Q: What does GGA-PBEsol give for CoFe<sub>7</sub> [Fm-3m, cubic] (remark: doubtful)?
A: The density of states within about 0.2 eV of the Fermi level is 1.482 states/eV per atom, the spin polarisation near the Fermi level is -5.79 % and the largest spin moment on one atom is 1.584 μB.